At the r²SCAN level, ZnSeO4 in Cmcm shows a highest polar longitudinal frequency of 952 cm-1.
According to r2SCAN+rVV10 and r2SCAN, ZnInGaTe2Se2 in P1 (remark: signs depend on the cell's orientation) has a piezoelectric strain coefficient (d21) of -0.4 pC/N, a piezoelectric strain coefficient (d22) of 0.5 pC/N, a piezoelectric strain coefficient (d23) of 0.1 pC/N, a piezoelectric strain coefficient (d24) of 1.8 pC/N, a piezoelectric strain coefficient (d25) of 3.6 pC/N and a piezoelectric strain coefficient (d26) of -0.6 pC/N.
According to r²SCAN, Na4Al3Ge3O12I in P-43n (at 300 K) has a median free path (heat carriers) of 71 nm, a median speed (heat carriers) of 2.2 km/s and a median lifetime (heat carriers) of 19 ps.
According to r²SCAN, La6MnGe2S14 in P3 has an isochoric specific heat at 298 K of 0.356 J/(g K).